First-principles data

Y3Co3Al (Cmcm) was studied in r2SCAN meta-GGA, where its elastic constant (C44) equals 31.6 GPa, its elastic constant (C55) equals 28.0 GPa and its elastic constant (C66) equals 34.4 GPa.